First-principles data

compound & case & method & remark & length of the shortest adsorbate-to-surface Cl-Rh bond [Å] & largest change in Si–Cl bond distance upon adsorption [Å] & largest change in Si–H bond distance upon adsorption [Å] \\
\hline
SiHCl3 adsorbed on bare Rh(111) & coverage 1.01 per nm², intact & r2SCAN+rVV10 & at best metastable, as a reacted form is lower in r2SCAN+rVV10 & 2.77 & 0.010 & 0.001 \\